DFT (PBEsol) run on Rh (space group Fm-3m, No. 225), (13 11 -1) facet, unreconstructed, vicinal to (110) (remark: not checked against measurements) finished: surface energy γ = 2.9 J m⁻²
HSE06 on r²SCAN+rVV10 geometries run on isolated slab with 5 metal-atom layers built from bulk non-polar Pbcn ZrO2 in the (101) orientation, indexed on a 5.0 × 5.6 × 5.2 Å cell, bare (remark: not checked against measurements; the Pbcn crystal isn't quite a minimum; it may have no barrier to the lower form; only metastable) finished: surface energy γ (mean of both faces) = 1.5 J m⁻², absolute vacuum-level difference between the two surfaces = 0.41 eV
r²SCAN on r²SCAN+rVV10 geometries run on a free-standing (100) film of 8 cation layers cut from tetragonal (P42/nmc) Hf0.5Zr0.5O2, indexed on a 3.6 × 3.6 × 5.2 Å cell, Hf and Zr in alternate planes, bare (remark: not checked against measurements; it may have no barrier to the lower form; only metastable) finished: surface energy γ (mean of both faces) = 1.6 J m⁻², energy with respect to the bulk monoclinic (P21/c) phase = 590.0 meV per cation
r²SCAN on r²SCAN+rVV10 geometries run on isolated slab with 5 metal-atom layers built from bulk non-polar Pbcn HfO2 in the (111) orientation, indexed on a 4.9 × 5.7 × 5.2 Å cell, at +1.5% biaxial strain, bare (remark: not checked against measurements; it may have no barrier to the lower form; only metastable) finished: surface energy γ (mean of both faces, relative to the equally strained crystal) = 1.5 J m⁻², E − E_bulk(monoclinic P21/c, unstrained) = 562.8 meV per cation, absolute vacuum-level difference between the two surfaces = 0.00 eV